Simulation summary

Crystal	Space group	Case	Theory	Remark	Electron affinity χ [eV]	measured
sanmartinite (zinc tungstate)	-	(001) face, film thickness 5.0 Å	GGA-PBE	-	3.94	-
Sc2AlN3	P-3m1	(10-10) surface, 13.4 Å film	DFT-LDA	-	3.46	-
HfNCl	-	sheet	HSE	-	4.02	-
ordered Sn₀.₅Ge₀.₅Se₁.₂₅S₀.₇₅	-	freestanding sheet	HSE06@PBE	doubtful	5.44	-
Cs2PdC2	P-3m1	(11-20) surface, 11.5 Å film	GGA-PBE	-	1.17	-
gold(III) oxide(010) slab	Fdd2	film thickness 6.4 Å	HSE06@PBE	doubtful: the step to a band edge, which was taken from another method's bands, may not hold here	6.47	-
BiSbTe₃	P2₁/m	freestanding sheet, 2L	HSE06@PBE	-	4.16	-
bismuth oxyselenide(101) slab	I4/mmm	film thickness 11.1 Å	DFT-LDA	-	3.68	-
GeS	-	neutral S-on-Ge antisite in a sheet, 32-atom cell	GGA-PBEsol	doubtful	3.61	-
ThSbTe(100) slab	P4/nmm	film thickness 8.8 Å	r2SCAN+SOC	-	3.87	-
WMoSe4	Pmma	sheet, 2 layers	GGA-PBE	-	3.87	-
gallium oxide	-	(100) thin film, thickness of about 12 Å, with substitution of the outermost Ga by Al	HSE06@PBE	-	3.75	-
alpha-tin monoxide	P4/nmm	freestanding sheet, 2L	DFT-LDA	-	3.76	SnO (P4/nmm): electron affinity = 3.8 eV (printed film about 4 nm thick, UPS)
ordered Sn₀.₅Ge₀.₅N(010) slab	Ima2	film thickness 3.9 Å	HSE06@PBE	-	3.62	-
stishovite (SiO2)	P42/mnm	(110) surface, 15.0 Å film	HSE06@PBE	-	3.46	SiO2 (phase not stated): electron affinity = 0.9 eV
β-silicon carbide(110) slab	-	H-terminated 15.4 Å slab	GGA-PBE	-	3.39	-